First-principles data

WYO4 (010) (Cmmm, #65), 6.9 Å film by LDA => work function φ 4.35 eV
Al4CuPdCa2 (010) (Amm2, #38), 8.3 Å film by HISS => work function φ 3.88 eV
half-Heusler RuZrSb (110), 11.1 Å film by HISS => work function φ 3.92 eV
Ru6TaHf5 (001) (Immm, #71), 20.3 Å film by HSE06 => work function φ 4.31 eV
Fe4HfGe6 (001) (I-42m, #121), 4.3 Å film by LDA => work function φ 4.58 eV
SnBa3N (11-20) (P63/mmc, #194), 7.6 Å film by r2SCAN+SOC => work function φ 2.18 eV
ZnAg4Ca5 (101) (P4/mmm, #123), 7.2 Å film by LDA => work function φ 3.37 eV
Au3Pd4Sc (100) (I4/mmm, #139), 10.2 Å film by PBEsol => work function φ 4.85 eV
Zn4Cu2La (101) (I4/mmm, #139), 8.0 Å film by HSEsol => work function φ 4.45 eV
RuMoV (100) (P4/nmm, #129), 6.0 Å film by r2SCAN+D3(BJ) => work function φ 3.88 eV
Nb2Ti2C3N (11-20) (R-3m, #166), 6.2 Å film by HSE06 => work function φ 3.83 eV
BaAu2P4 (Fddd), (100) surface, 6.5 Å film by HSE06 (remark: doubtful) => work function φ 4.15 eV
Ir5VNb4 (110) (P4/mmm, #123), 8.0 Å film by HSE12 => work function φ 4.57 eV
Mo3GeSi5 (Imm2), (010) surface, 19.3 Å film by r2SCAN+SOC => work function φ 4.76 eV
Pt3Au2Cu4 (C2/m), (100) surface, 16.0 Å film by r2SCAN => work function φ 4.85 eV
Al4Ag2Ni (100) (I4mm, #107), 7.1 Å film by PBEsol (remark: doubtful: the cells may differ in a second way, such as a distortion that only some of them made, so their differences needn't come from the stated change) => work function φ 4.28 eV
Hf2CBi (P63/mmc), (11-20) surface, 8.5 Å film by r2SCAN => work function φ 4.11 eV
CuNi2 (001) (C2/c, #15), 4.0 Å film by HSE06 (remark: doubtful: the cells may be in different spin or electronic states, so their differences needn't come from the stated change) => work function φ 4.21 eV
AlW2V3 (110) (P4/mmm, #123), 8.8 Å film by r2SCAN => work function φ 4.91 eV
Ta6VFe (I4/mmm), (100) surface, 6.7 Å film by GAM => work function φ 4.53 eV
RhMo2Ta3, film with its surfaces parallel to the (010) planes, about 13 Å thick ({110} on the underlying cubic axes), with W for the outermost Mo by r2SCAN => work function φ 4.86 eV
RuNb2Ta2 (110) (I4/mmm, #139), 4.5 Å film by vdW-DF3-opt1 => work function φ 4.60 eV
SnAlS2 (11-20) (R-3m, #166), 6.9 Å film by SCAN+rVV10 => work function φ 5.64 eV
Zn2Au2MgBa (10-10) (P-3m1, #164), 11.7 Å film by HSE06 => work function φ 3.87 eV